First-principles data

1. MgZnO2 (Pmc21) with Sn on 6.25% of the Mg sites (1.3×10²¹ cm⁻³), ordered alloy, periodic array of neutral dopants, at the undoped r2SCAN lattice, no spin-orbit coupling: HSE06 on r2SCAN geometries (remark: not checked against measurements) calculated mean energy of the Sn s level in the gap above the valence band edge 1.98 eV, calculated lower edge of the Sn s gap level relative to the VBM 1.96 eV, calculated Sn s in-gap band maximum above the valence-band maximum 2.02 eV, Sn s gap-state filling 100 %, Sn-atom weight of the Sn s gap level 34 %